{"formula": "ferroelectric orthorhombic HfO2", "case": "K_{Hf}", "xc": "hybrid DFT (HSE06)", "remark": "this charge state isn't settled", "minimum K–O interatomic distance in charge state +3 [Å]": 2.35, "potassium displacement from the lattice site in the +3 charge state [Å]": 0.52, "minimum K–O interatomic distance in charge state -1 [Å]": 2.40, "potassium displacement from the lattice site in the -1 charge state [Å]": 0.45, "minimum K–O interatomic distance in charge state -3 [Å]": 2.28, "potassium displacement from the lattice site in the -3 charge state [Å]": 0.09}
{"formula": "PdSi", "sg": "Pnma", "case": "randomly placed Pd atoms on Si sites, 6.2 per 100 lattice sites, or 12% of the Si sites", "xc": "DFT (PBEsol)", "remark": "a cell changed shape, which a film might not allow", "r.m.s. atomic displacement √⟨u²⟩ relative to the lattice sites [Å]": 0.22, "largest principal strain against the perfect crystal at equal volume (in any cell, uncertain by up to 2 points) [%]": 7.7}
{"formula": "the reaction MoO2(acac)* → MoO(acac)* + O* on Mo(321)", "case": "acac: acetylacetonate", "xc": "harmonic transition-state theory on optB88-vdW//rev-vdW-DF2", "remark": "the same calculation in rev-vdW-DF2 missed its lab check on barriers", "log10(k_1/s⁻¹), forward step, T = 200 °C": 10.3, "log10(k_1/s⁻¹), forward step, T = 300 °C": 10.7, "log10(k_1/s⁻¹), forward step, T = 400 °C": 11.1, "common logarithm of the rate constant of the back reaction in s⁻¹ per site, at 300 °C and unit coverages": 2.2}
{"formula": "Na atom dissolved interstitially in amorphous WN", "case": "inserted into the largest voids, then relaxed, average over sites", "xc": "DFT (r2SCAN)", "remark": "a learned potential made the glass", "q_Bader(Na) at the lowest-barrier saddle point [e]": 0.81, "Na Bader volume in the transition state for the lowest-barrier migration hop [Å3]": 6.4, "Na magmom at the transition state of the easiest hop [μ_B]": 0.0, "Na nearest-neighbor distance in the transition state of the easiest hop [Å]": 2.07}